DFT results

## extra carbon atom in an interstitial position near the SiO2/SiC(11-20) boundary (4H polytype), 0.9 Å into the amorphous SiO2 from interface 1, bonded to 1 C + 1 O at charge +2, bonded to 1 O at charge -2
HISS results
remark: one site in one model; a metastable level in HSE06; includes a wider rearrangement of the stack; the defect moves or rebonds away from this site; not converged with the cell's size; its depth differs with its charge; the same calculation in HSE06 missed its lab check
thermodynamic transition level ε(-1/-2) relative to the 4H-SiC valence band maximum: 3.03 eV

## O vacancy near where Al2O3 meets the (0001) face of 4H-SiC, 3.4 Å into the amorphous Al2O3 from interface 1, the Si face, (0001), of 4H-SiC against Al2O3, at a site bonded to 3 Al
DFT-HSE06 results
remark: one site in one model; one charge is only metastable; includes a wider rearrangement of the stack; not converged with the cell's size; a lower structure may be missing; this method missed its lab check
thermodynamic transition level ε(+2/+1) relative to the 4H-SiC valence band maximum: 3.20 eV
(+2/+1) level below E_C of 4H-SiC: -0.07 eV
trap energy E_T − E_V for the +2/+1 transition, with respect to the a-Al2O3 valence band: 5.12 eV
conduction band minimum of amorphous Al2O3 minus the (+2/+1) charge transition level: 0.31 eV